DFT results

Task: estimate the r2SCAN result for the (10$\bar{1}$1) facet of Sr$_9$Lu$_3$ScGa$_2$O$_{18}$ (P$\bar{3}$c1, no. 165).
Answer: γ$_{surf}$ 1.27 J/m^2

Task: estimate the r2SCAN result for the (011) facet of GaTh$_2$Hf$_3$N$_3$ (Cmcm, no. 63).
Answer: γ$_{surf}$ 1.69 J/m^2

Task: estimate the r2SCAN+rVV10 result for the (211) surface of La32NTe23 (I-4).
Answer: γ$_{surf}$ 0.89 J/m^2

Q: What does r2SCAN give for the (130) facet of AlHfTaO$_6$ (Pbcn, no. 60)?
A: The γ$_{surf}$ is 1.37 J/m^2.

Task: estimate the r2SCAN result for the (001) surface of Ba12Zn11PdZr2S28 (Fmm2).
Answer: γ$_{surf}$ 0.59 J/m^2

Q: What does r2SCAN+D4 give for the (10-14) surface of Sb7Te (R3m)?
A: The γ$_{surf}$ is 0.34 J/m^2.

Q: What does r2SCAN give for the (001) surface of MnNi2 (C2/m)?
A: The γ$_{surf}$ is 2.23 J/m^2.

Q: What does r2SCAN+rVV10 give for the (01-12) surface of Mg4As2O (R-3) (remark: may be polar)?
A: The γ$_{surf}$ is 0.87 J/m^2.